[PBEsol] GaIn3SSe3, nanosheet, +0.75% equibiaxial in-plane strain: computed minimum direct band gap = 1.661 eV